Simulation summary

At the rev-vdW-DF2 level, Ru3 supported on H-capped Si(110), with a single H atom per top-layer Si atom (lowest-energy motif found, surface reactions not excluded) (remark: the same calculation in r2SCAN+rVV10 missed its lab check; it reacts with the surface, and a lower structure may well be missing) shows a binding energy per atom relative to isolated adatoms (positive = bound) of 0.78 eV, a per-atom energy with the bulk metal as zero of 1.46 eV and an energy released per atom on forming the adsorbed cluster from free gas-phase atoms (positive if exothermic) of 5.70 eV. According to r2SCAN+rVV10, Co_4 cluster adsorbed on Cu(111) (minimum-energy configuration found, non-reacted with the surface) (remark: this method missed its lab check) has a binding energy per atom relative to isolated adatoms (positive = bound) of 0.47 eV, a reaction energy for cluster(N) → cluster(N−1) + isolated adatom, all adsorbed of 0.77 eV, an energy released per atom on forming the adsorbed cluster from free gas-phase atoms (positive if exothermic) of 3.61 eV and an energy cost of dividing into two surface-bound clusters with 2 and 2 atoms of 1.11 eV. At the HSE06+D3(BJ)//r2SCAN+rVV10 level, Ta2 on S-deficient monolayer MoS$_2$ (freestanding, one S vacancy per 16 top S sites) (minimum-energy configuration found, non-reacted with the surface) (remark: the same calculation in r2SCAN+rVV10 missed its lab check; each separated part has a vacancy of its own; rests on an intact structure that is metastable against reacting with the surface; the flat form isn't level) shows a binding energy per atom relative to isolated adatoms (positive = bound) of -0.68 eV and a reaction energy for cluster(N) → cluster(N−1) + isolated adatom, all adsorbed of -1.35 eV. According to rev-vdW-DF2, Cu5 adsorbed on CH$_3$-terminated α-cristobalite SiO$_2$(101) (4.9 Si-CH$_3$/nm²) (minimum-energy configuration found, non-reacted with the surface) (remark: the same calculation in r2SCAN+rVV10 missed its lab check) has a binding energy per atom relative to isolated adatoms (positive = bound) of 1.58 eV, a reaction energy for cluster(N) → cluster(N−1) + isolated adatom, all adsorbed of 1.84 eV, a per-atom energy with the bulk metal as zero of 1.76 eV, an energy released per atom on forming the adsorbed cluster from free gas-phase atoms (positive if exothermic) of 1.84 eV and an energy cost of dividing into two surface-bound clusters with 3 and 2 atoms of 1.68 eV. At the RPBE level, a 5-atom In cluster on bare TiN(100) (lowest form found, unreacted with the surface) (remark: the same calculation in r2SCAN+rVV10 missed its lab check; a larger cell may hold a lower, longer shape) shows a binding energy per atom relative to isolated adatoms (positive = bound) of 0.53 eV, a reaction energy for cluster(N) → cluster(N−1) + isolated adatom, all adsorbed of 0.40 eV, an energy released per atom on forming the adsorbed cluster from free gas-phase atoms (positive if exothermic) of 1.65 eV and an energy cost of dividing into two surface-bound clusters with 3 and 2 atoms of 0.64 eV. According to DFT-PBEsol, Ir_2 supported on single-layer h-BN (minimum-energy configuration found, non-reacted with the surface) (remark: the same calculation in r2SCAN+rVV10 missed its lab check) has a binding energy per atom relative to isolated adatoms (positive = bound) of 1.64 eV, a reaction energy for cluster(N) → cluster(N−1) + isolated adatom, all adsorbed of 3.27 eV, a per-atom energy with the bulk metal as zero of 5.11 eV and an energy released per atom on forming the adsorbed cluster from free gas-phase atoms (positive if exothermic) of 3.27 eV. According to DFT-PBEsol, a 5-atom Au cluster on W(110) (lowest form found, unreacted with the surface) (remark: the same calculation in r2SCAN+rVV10 missed its lab check) has a binding energy per atom relative to isolated adatoms (positive = bound) of 0.08 eV, a per-atom energy with the bulk metal as zero of -0.47 eV, an energy released per atom on forming the adsorbed cluster from free gas-phase atoms (positive if exothermic) of 4.20 eV and an energy cost of dividing into two surface-bound clusters with 3 and 2 atoms of 0.18 eV. According to rev-vdW-DF2, Cu_3 cluster supported on a MoSe$_2$ monolayer (minimum-energy configuration found, non-reacted with the surface) (remark: the same calculation in r2SCAN+rVV10 missed its lab check) has a binding energy per atom relative to isolated adatoms (positive = bound) of 0.63 eV, a reaction energy for cluster(N) → cluster(N−1) + isolated adatom, all adsorbed of 0.96 eV, a per-atom energy with the bulk metal as zero of 1.72 eV and an energy released per atom on forming the adsorbed cluster from free gas-phase atoms (positive if exothermic) of 1.88 eV.